Ba2ZrHfO6 in No. 123 | PBEsol | E_form -3.5 eV per atom
HfGeTi2O8 in Pmm2 | r²SCAN+rVV10 | E_form -2.9 eV per atom
MgZnO2 in No. 156, P3m1 order with 33% unlike pairs | PBE | E_form -2.1 eV per atom
HfWCrC3 in No. 156 | PBE | E_form -0.2 eV per atom
KGd3F10 in No. 225 | PBE+U | E_form -4.2 eV per atom
Sn2GeSi3N8 in Pm | SevenNet-0 (machine-learned potential) | E_form -0.4 eV per atom
SbTaBr8 in P2/m | r²SCAN+D3(BJ)-ATM | E_form -1.0 eV per atom
LaNi4Cu in No. 187 | optB88-vdW (remark: doubtful: it includes the strain energy of another functional's geometry) | E_form -0.3 eV per atom [observed: LaNi4Cu (P6/mmm): formation enthalpy = -34.2 kcal/mol (298 K, aluminum solution calorimetry)]